{"compound": "cubic WSe3", "space_group": "No. 221", "method": "r²SCAN", "mass per unit volume [g cm⁻³]": 5.883, "mean NN distance [angstrom]": 2.458, "lattice constant a [angstrom]": 4.916, "minimum pair distance r_min around W sites [angstrom]": 2.458}
{"compound": "Cr2MoO9", "space_group": "Cmmm", "method": "GGA-PBEsol", "average volume per atom [A^3/atom]": 13}
{"compound": "rhombohedral ordered CuCl0.5I0.5", "space_group": "No. 166", "method": "GFN1-xTB (tight binding)", "G_H [GPa]": 24.62, "E_VRH [GPa]": 66.46, "C11 [GPa]": 110.1, "C12 [GPa]": 59.57, "C13 [GPa]": 57.00}
{"compound": "trigonal Rh3Mo2", "space_group": "No. 164", "method": "r²SCAN", "formation energy from the elements [eV atom⁻¹]": 0.1}